Computed values

compound & symmetry & system & theory & net magnetic moment of the simulation cell (spin only) [μB] & largest atomic spin magnetic moment [μB] \\
\hline
Al2MnO4 spinel & Fd-3m & neutral V_{Mn}, 28-atom cell & SCAN & 5.002 & 4.163 \\